DFT results

| Compound | System | Functional | Remark | Result |
|---|---|---|---|---|
| low-density non-crystalline InGaZnO4 (mass density 4.75 g/cm³) | 96 O atoms, pristine structure from quench run 4 | r2SCAN with semicore states | such values missed their lab check; a learned potential made the glass | mean size of the quadrupole coupling C_Q of ¹⁷O (over all) 4.33 MHz; mean size of the quadrupole coupling C_Q of ¹⁷O (over the 73 bonded to 3 metals) 4.84 MHz; mean size of the quadrupole coupling C_Q of ¹⁷O (over the 22 bonded to 4 metals) 2.55 MHz |
| amorphous SiO2 with 4.1 OH/nm² | reaction O-H* + O-ZrCl3* → (O)2ZrCl2* + HCl (later ligand exchange; following O-H* + ZrCl4 → O-ZrCl3* + HCl; the grafted Zr is bonded to one O and one OH of the surface), periodic surface cell, 1.45 nm² | r2SCAN+rVV10 | one patch of a glass that a learned potential made; the saddle may be that of another motion | zero-point correction to the activation barrier -0.12 eV |
| adsorbate-free Si(100) with buckled Si-Si dimers in a p(2×2) arrangement | Ga atom (in C4H10Ga; bonded to 2 C, and to Si of the surface) of reacted GaEt3 (split into C4H10Ga (on Si) and C2H5 (on Si)), θ = 0.85 nm⁻² | HSE06 ΔSCF on r2SCAN+rVV10 geometries | its lab check passed, but had no case like this; its calibration, in a metal, may not carry over; other products may be lower | core-level Ga 2p3/2 binding energy (from the vacuum level of the adsorbate-free surface, calibrated to one measured line) 1121.87 eV |